DFT results

crystalline NiW/Al2O3 gate stack, with 4.5 O/nm² at the interface / r2SCAN (remark: a learned potential made the glass; this method failed its lab check) / effective work function 4.527 eV
junction between In0.125Ga0.875As0.75Sb0.25 and MgS1−xTex (x = 0.4375) on a (110) InP substrate / HSE06 + spin-orbit coupling (remark: this method failed a lab check: barrier for electrons) / electron barrier from the first layer into the second 1.030 eV